Ge5SiN8 (space group R-3m), biaxial ε_∥ = +3%, (0001) plane by DFT (r2SCAN) => electron effective mass m* 0.20 m_e